First-principles data

Q: What does r2SCAN+rVV10 give for mercury beryllium oxide (HgBe₃O₄) in P2₁, monoclinic?
A: The magnetic moment is 0.0 μB per atom.

Q: What does r2SCAN+rVV10 give for TcClF₃ in Cmm2, orthorhombic?
A: The magnetic moment is 0.0 μB per atom.

Task: estimate the r2SCAN+rVV10 result for zinc beryllium sulfide (ZnBe₂S₃) in Cmc2₁, orthorhombic.
Answer: magnetic moment 0.0 μB per atom

Q: What does r2SCAN+rVV10 give for platinum phosphide (Pt₃P₄) in P-1, triclinic?
A: The magnetic moment is 0.0 μB per atom.

Q: What does r2SCAN+rVV10 give for zinc tin antimonide (ZnSn₂Sb₂) in Imma, orthorhombic?
A: The magnetic moment is 0.0 μB per atom.

Task: estimate the r2SCAN result for V9In2Bi in P-3c1.
Answer: magnetic moment 0.0 μB per atom

Task: estimate the r2SCAN result for Ti7FeC6N2 in Fm-3m.
Answer: magnetic moment 0.0 μB per atom

Task: estimate the r2SCAN result for magnesium chromium nitride (Mg₃CrN₄) in Pmn2₁, orthorhombic.
Answer: magnetic moment 0.0 μB per atom

Q: What does r2SCAN give for strontium nickel oxide (Sr₁₅Ni₅O₂₄) in Pmmm, orthorhombic (remark: the magnetic order is undecided)?
A: The magnetic moment is 0.1 μB per atom.

Q: What does r2SCAN give for Ta5Si4 in Pnma?
A: The magnetic moment is 0.0 μB per atom.

Task: estimate the r2SCAN+rVV10 result for CaBi(PO₄)Cl₂ in P2₁, monoclinic.
Answer: magnetic moment 0.0 μB per atom

Q: What does PBEsol give for barium cobalt zinc arsenide (BaCoZnAs₂) in I-4m2, tetragonal (remark: the magnetic order is undecided)?
A: The magnetic moment is 0.0 μB per atom.